Computed values

formula & space group & system & measured & functional & remark & result \\
\hline
MgCuGa & P-62m & - & - & optB86b-vdW & - & E_form -0.2 eV atom⁻¹ \\
Pb2SrHf2O7 & I4/mmm, No. 139 & - & - & rev-vdW-DF2 & - & electron effective mass 0.64 m_0 \\
Ir2AgAuSn8 & I4/mmm & - & - & HISS & - & computed energy gap 0.0 eV \\
Cd2AlIn3O8 & R-3m, No. 166 & - & - & r2SCAN & doubtful & harmonic average of the effective mass of holes over crystal directions 1.484 m_0 \\
Cs2P2SO5 & Imm2, No. 44 & under biaxial strain of +2% in the (001) plane, other dimensions fixed & - & HSE06+BSE & - & exciton binding energy (lowest direct state) 2.510 eV; 589 nm refractive index with excitonic contributions included 1.671 \\
NbMoSi4 & C2/m & at 6 GPa & - & HSE06 & without LO-TO splitting & highest-frequency Γ mode without LO–TO splitting 428 cm⁻¹ \\
CuAgZnGeS4 & I-4, No. 82 & - & - & PBEsol & - & electron effective mass 0.09 m_0 \\
Y4AlGaSi4 & C2/m, No. 12 & - & - & PBEsol & - & E_form -0.8 eV atom⁻¹ \\
CaHfIrAl & F-43m, No. 216 & - & - & BEEF-vdW & - & volume per atom 18 Å³/atom \\
ordered Ba0.5Sr0.5Li2 & Immm, No. 71 & - & - & MACE-MPA-0 (machine-learned potential) & - & polycrystalline shear modulus in the Voigt-Reuss-Hill approximation 6.63 GPa; VRH-averaged elastic modulus E 16.80 GPa; ν (Hill average) 0.267; polycrystalline P-wave velocity 3.263 km s⁻¹; polycrystalline shear wave velocity 1.841 km s⁻¹; θD from elastic constants 185.1 K \\
Co5As & Cmmm, No. 65 & - & - & PBEsol & - & crystal density 9.526 g cm⁻³; ⟨dNN⟩ 2.415 Å; cell parameter a 3.496 Å; b lattice parameter 10.63 Å; unit-cell parameter c 3.467 Å; mean distance between the Co site and its first-shell neighbors 2.592 Å \\
Hf2Zr3VN6 & P-62m, No. 189 & - & - & PBEsol & - & volume per atom 11 Å³/atom \\
Mg4Bi2AsPO12 & Amm2 & - & - & SevenNet-l3i5 (machine-learned potential) & - & highest phonon frequency at q = 0 for the cell used in the calculation 1049 cm⁻¹ \\
Sn3MgO4 & Amm2, No. 38 & - & - & r²SCAN+rVV10 & - & E_form -1.7 eV atom⁻¹ \\
CrB-type tantalum monoboride & - & under +3% shear between [100] and [010] & - & PBEsol & without LO-TO splitting & highest-frequency Γ mode without LO–TO splitting 611 cm⁻¹ \\
halite (table salt) & - & under biaxial strain of +2.4% in the (110) plane, other dimensions fixed & unstrained NaCl (Fm-3m): exciton binding energy 0.9 eV (Frenkel exciton, gap minus lowest exciton energy); unstrained NaCl (halite, cubic, Fm-3m): refractive index 1.544 (at 589 nm) & G0W0+BSE & - & exciton binding energy (lowest direct state) 0.881 eV; lowest dipole-allowed exciton energy 6.987 eV; 589 nm refractive index with excitonic contributions included 1.656 \\